Computed values

compound  symmetry  system  functional  remark  result  measured
ZnNi4O5  -  (001)-oriented slab, film thickness ~7 Å, {110}-oriented with respect to the parent cubic axes, Co in place of the outermost Ni  DFT-r2SCAN  doubtful  electron affinity 3.72 eV  -
Mo3V8Ti  P3m1  Mo-site Pb (next to 3 Mo, 1 Ti and 12 V), sublattice concentration 1/9  DFT-r2SCAN  -  density of states within about 0.4 eV of the Fermi level 0.843 states/eV per atom  -
chalcopyrite zinc tin diphosphide  -  Sn-site Ti, sublattice concentration 1/10  DFT-HSE06  -  calculated widest gap near the Fermi level 1.635 eV; calculated gap between filled and empty levels 1.635 eV  ZnSnP2 (chalcopyrite, I-42d): band gap 1.45 eV (300 K, direct, undoped)
Cu2Pt3  P4/m  -  HSEsol  -  density of states within about 0.4 eV of the Fermi level 0.579 states/eV per atom  -
potassium aurate(III)  Cmcm  -  DFT-PBEsol  -  calculated widest gap near the Fermi level 1.517 eV; calculated gap between filled and empty levels 1.517 eV  -
Ag3InP2O8  C2/m  -  DFT-HSE06  -  calculated band gap 3.01 eV  -
Pb2HgS3  C2/m  (100) surface, 18.0 Å film  DFT-HSE06  -  surface energy 0.30 J/m²  -
Ta2AlTiC4  P2/m  neutral Ta vacancy (site 2 of 2), 32-atom supercell  DFT-PBEsol  -  density of states within about 0.4 eV of the Fermi level 0.246 states/eV per atom  -